Computed values

| formula | space group | system | functional | remark | result |
|---|---|---|---|---|---|
| cassiterite (stannic oxide) | - | point defect Mg_Sn, net magnetization 1 μB (q = -1), 0 μB (q = -2) | r²SCAN | such energies were too low in their lab check | vertical optical emission energy, conduction band to defect, charge -1 before capture 0.78 eV; vertical photoionisation energy for hole release from charge state -1 0.99 eV |
| monoclinic ZrO2 | P21/c | Ga on Zr's site, net spin 1 μB at charge 0 and 0 μB at charge -1 | r²SCAN | the same atoms are lower as another defect; such energies were too low in their lab check | vertical optical emission energy, conduction band to defect, charge 0 before capture 2.98 eV |
| beta-Si3N4 | P63/m | Hf on Si's site next to interstitial O, net spin 1 μB at charge -1 and 0 μB at charge -2, in a metastable form at charge -2 | HSE06 | one charge is never the lowest (negative U); such energies were too low in their lab check | vertical optical emission energy, conduction band to defect, charge -1 before capture 1.91 eV; optical ionization energy (vertical) for electron detrapping from charge -2 4.65 eV; vertical photoluminescence energy for hole capture at charge -2 1.12 eV; vertical photoionisation energy for hole release from charge state -1 3.86 eV |
| diamond (carbon) | - | point defect W_C, net magnetization 0 μB (q = +2), 1 μB (q = +1) | DD-r²SCAN | such values missed their lab check | vertical optical emission energy, conduction band to defect, charge +2 before capture 4.22 eV; vertical photoionisation energy for hole release from charge state +2 1.36 eV |
| alpha-aluminium oxide | - | point defect Re_Al, net magnetization 1 μB (q = +3), 2 μB (q = +2) | HSE06 | such energies were too low in their lab check | vertical optical emission energy, conduction band to defect, charge +3 before capture 5.80 eV; optical ionization energy (vertical) for electron detrapping from charge +2 8.07 eV; vertical photoionisation energy for hole release from charge state +3 2.31 eV |
| ordered Hf0.5Zr0.5O2 | Pc | point defect Au_Hf, net magnetization 0 μB (q = -1), 1 μB (q = -2) | HISS | such values missed their lab check | vertical optical emission energy, conduction band to defect, charge -1 before capture 1.48 eV; optical ionization energy (vertical) for electron detrapping from charge -2 4.42 eV |
| hexagonal lanthanum(III) oxide | P-3m1 | point defect Sc_La, net magnetization 1 μB (q = +1), 0 μB (q = 0) | DD-r²SCAN | such values missed their lab check | vertical optical emission energy, conduction band to defect, charge +1 before capture 3.79 eV; optical ionization energy (vertical) for electron detrapping from charge 0 5.95 eV |
| baddeleyite-type hafnium dioxide | - | H_i–V_O complex, on O bonded to 3 Hf at 2.08 Å on average, magnetization 0 μB per cell at charge +3 and 1 μB per cell at charge +2 | HSE06 | one charge is never the lowest (negative U); the pair isn't bound at some charges; the host also self-traps holes; such energies were too low in their lab check | vertical photoluminescence energy for hole capture at charge +2 2.27 eV; vertical photoionisation energy for hole release from charge state +3 4.80 eV |
| cubic boron nitride (BN) | F-43m | point defect V_B, net magnetization 2 μB (q = +1), 3 μB (q = 0), metastable geometry for q = +1 | r²SCAN | may be a broken-symmetry spin state; one charge would lose its carrier to a band; such energies were too low in their lab check | vertical optical emission energy, conduction band to defect, charge +1 before capture 4.98 eV |
| silicon (Si) | - | Cu_i–Sn_Si complex, net magnetization 0 μB (q = +1), 1 μB (q = 0) | HISS | depends on the cell's size; such values missed their lab check | vertical optical emission energy, conduction band to defect, charge +1 before capture 0.06 eV; optical ionization energy (vertical) for electron detrapping from charge 0 0.08 eV; vertical photoluminescence energy for hole capture at charge 0 1.34 eV; vertical photoionisation energy for hole release from charge state +1 1.36 eV |
| wurtzite GaN | P63mc | P on N's site next to interstitial Ga, net spin 0 μB at charge +3 and 1 μB at charge +2, in a metastable form at charge +2 | HISS | one charge is never the lowest (negative U); such values missed their lab check | vertical optical emission energy, conduction band to defect, charge +3 before capture 0.71 eV; optical ionization energy (vertical) for electron detrapping from charge +2 2.21 eV; vertical photoluminescence energy for hole capture at charge +2 1.85 eV; vertical photoionisation energy for hole release from charge state +3 3.35 eV |
| ceria (cerium(IV) oxide) | - | point defect Sc_Ce, net magnetization 2 μB (q = +1), 1 μB (q = 0) | HSE06 | the same atoms are lower as another defect; such energies were too low in their lab check | vertical optical emission energy, conduction band to defect, charge +1 before capture 1.48 eV; vertical photoionisation energy for hole release from charge state +1 2.15 eV |
| zinc-blende InP | F-43m | Cu on In's site, net spin 2 μB at charge 0 and 1 μB at charge -1 | HISS | such values missed their lab check | vertical optical emission energy, conduction band to defect, charge 0 before capture 1.31 eV; optical ionization energy (vertical) for electron detrapping from charge -1 1.57 eV; vertical photoluminescence energy for hole capture at charge -1 0.16 eV; vertical photoionisation energy for hole release from charge state 0 0.42 eV |
| low quartz (silicon dioxide) | - | S_O–F_O complex, net magnetization 1 μB (q = 0), 0 μB (q = -1), metastable geometry for q = 0 | HISS | it has rearranged away from the named sites; one charge is never the lowest (negative U); such values missed their lab check | vertical optical emission energy, conduction band to defect, charge 0 before capture 0.28 eV; optical ionization energy (vertical) for electron detrapping from charge -1 5.82 eV; vertical photoluminescence energy for hole capture at charge -1 3.16 eV; vertical photoionisation energy for hole release from charge state 0 8.69 eV |
| anatase titania | - | point defect Fe_Ti, net magnetization 3 μB (q = +1), 4 μB (q = 0) | DD-r²SCAN | the same atoms are lower as another defect; such values missed their lab check | vertical optical emission energy, conduction band to defect, charge +1 before capture 1.82 eV; optical ionization energy (vertical) for electron detrapping from charge 0 3.81 eV |
| rhombohedral lanthanum aluminum oxide | - | point defect Ca_La, net magnetization 2 μB (q = +1), 1 μB (q = 0) | HSE06 | such energies were too low in their lab check | vertical optical emission energy, conduction band to defect, charge +1 before capture 4.30 eV; vertical photoionisation energy for hole release from charge state +1 1.16 eV |
| rutile germanium oxide | - | point defect Mo_Ge, net magnetization 1 μB (q = +1), 2 μB (q = 0) | HISS | such values missed their lab check | vertical optical emission energy, conduction band to defect, charge +1 before capture 1.31 eV; optical ionization energy (vertical) for electron detrapping from charge 0 3.19 eV; vertical photoluminescence energy for hole capture at charge 0 1.85 eV; vertical photoionisation energy for hole release from charge state +1 3.73 eV |
| β-gallia | C2/m | point defect Be_Ga, on Ga bonded to 4 O at 1.84 Å on average, magnetization 1 μB per cell at charge 0 and 0 μB per cell at charge -1 | r²SCAN | such energies were too low in their lab check | vertical optical emission energy, conduction band to defect, charge 0 before capture 1.44 eV |
| cubic yttrium(III) oxide | Ia-3 | point defect Cu_Y, yttrium site having 6 oxygen neighbours, mean distance 2.28 Å, excess of spin-up over spin-down worth 2 μB at charge 0 and 1 μB at charge -1, charge -1 relaxed to a metastable form | HSE06 | such energies were too low in their lab check | vertical optical emission energy, conduction band to defect, charge 0 before capture 2.89 eV; optical ionization energy (vertical) for electron detrapping from charge -1 5.20 eV |
| cubic indium sesquioxide | - | point defect Ag_In, indium site having 6 oxygen neighbours, mean distance 2.19 Å, excess of spin-up over spin-down worth 1 μB at charge +1 and 0 μB at charge 0, charge +1 relaxed to a metastable form | HISS | the host also self-traps holes; such values missed their lab check | vertical photoluminescence energy for hole capture at charge 0 0.12 eV; vertical photoionisation energy for hole release from charge state +1 2.08 eV |
| tetragonal zirconium orthosilicate (ZrSiO4) | I41/amd | point defect La_Zr, net magnetization 2 μB (q = +1), 1 μB (q = 0) | HISS | such values missed their lab check | vertical optical emission energy, conduction band to defect, charge +1 before capture 5.32 eV; vertical photoionisation energy for hole release from charge state +1 2.09 eV |
| gallium(III) arsenide (GaAs) | - | V_Ga–Sn_Ga complex, net magnetization 1 μB (q = -1), 0 μB (q = -2) | HSE06 | such energies were too low in their lab check | vertical optical emission energy, conduction band to defect, charge -1 before capture 0.62 eV; vertical photoionisation energy for hole release from charge state -1 0.72 eV |
| gallium(III) phosphide (GaP) | - | point defect Ag_Ga, net magnetization 3 μB (q = +1), 2 μB (q = 0) | DD-r²SCAN | the spin is unsure; such values missed their lab check | vertical optical emission energy, conduction band to defect, charge +1 before capture 2.14 eV; vertical photoionisation energy for hole release from charge state +1 0.22 eV |
| tetragonal strontium titanium oxide | I4/mcm | point defect V_Ti, net magnetization 0 μB (q = 0), 1 μB (q = -1), metastable geometry for q = 0 | HSE06 | a lower electronic state was found; one charge is never the lowest (negative U); one charge would lose its carrier to a band; depends on the cell's size; may include a distortion of the host itself; such energies were too low in their lab check | vertical optical emission energy, conduction band to defect, charge 0 before capture 2.10 eV; vertical photoionisation energy for hole release from charge state 0 1.25 eV |
| zincblende Si0.5Ge0.5 | - | V_Ge–Ga_Si complex, ordered compound, not a random alloy, M_tot(q = 0) = 1 μB, M_tot(q = -1) = 2 μB | r²SCAN | the same atoms are lower as another defect; the spin is unsure; such energies were too low in their lab check | vertical optical emission energy, conduction band to defect, charge 0 before capture 0.39 eV; optical ionization energy (vertical) for electron detrapping from charge -1 0.55 eV; vertical photoluminescence energy for hole capture at charge -1 0.22 eV; vertical photoionisation energy for hole release from charge state 0 0.38 eV |
| 4H-silicon carbide | - | C_i–S_C complex, C_h site, net magnetic moment 1 μB at q = +1 and 0 μB at q = 0, not the lowest-energy form but a metastable one at q = +1 | HISS | it has rearranged away from the named sites; such values missed their lab check | vertical optical emission energy, conduction band to defect, charge +1 before capture 1.46 eV; optical ionization energy (vertical) for electron detrapping from charge 0 3.27 eV; vertical photoluminescence energy for hole capture at charge 0 0.41 eV; vertical photoionisation energy for hole release from charge state +1 2.22 eV |